crystal & space group & functional & remark & result \\
\hline
SrAl₂Se₄ & Cccm, #66 & r²SCAN+U, at the ground state's structure & - & estimated EC − E_5d(Ce³⁺) 1.57 eV \\
ScHfTaO₆ & P321, #150 & r²SCAN & - & D_calc 7.82 g/cc; decomposition energy ΔEd (compound minus competing phases) 53 meV atom⁻¹; crystal binding energy relative to isolated atoms 7.47 eV atom⁻¹ \\
Li₃AgZn(112) slab & P2₁/m, #11 & r²SCAN & on (112), N next to Li, H to Li and Zn & r2SCAN activation energy for NH₃ dissociation from the gas phase 0.31 eV; activation barrier Ea for NH₃(ads) dissociation calculated with the r2SCAN functional 1.04 eV; DFT-r2SCAN transition-state energy for bond cleavage in NH₃ 0.311 eV; r2SCAN energy of NH₃ fragments coadsorbed on neighboring sites -0.89 eV \\
Ta₂Be₃Al & P6₃/mmc, #194 & r²SCAN & - & V/N 12.5 A^3/atom \\
CaHfN₂ & R3̄m, #166 & HSE06 & - & calculated Eg (direct) 2.31 eV; calculated band gap with SOC 1.39 eV \\
Hg₃BeS₄ & I4̄2m, #121 & r²SCAN & - & bulk elastic modulus 67 GPa \\
Zn₁₂HfGe₅O₂₄(11̄0) slab & P1, #1 & r²SCAN & - & E_surf 1.10 J m⁻² \\
Sc5Se2 & C2/c & r²SCAN+rVV10 & - & elongation of the equilibrium crystal shape 1.1; equilibrium morphology flatness 1.03; largest {hkl} Wulff area fraction 14 %; weighted surface energy of the Wulff shape 1.213 J m⁻²; formation energy E_f of 5 nm NPs -0.785 eV atom⁻¹; Wadell sphericity of the Wulff polyhedron 0.96 \\